| formula | space group | system | method | surface formation energy [J/m²] |
|---|---|---|---|---|
| YPd(110) surface | Cmcm | outermost layer Y, subsurface Pd | r2SCAN | 1.37 |
| Cs3In2Br9(0001) surface | P6_3/mmc | outermost layer Cs, subsurface 3 Br | r2SCAN+rVV10 | 0.15 |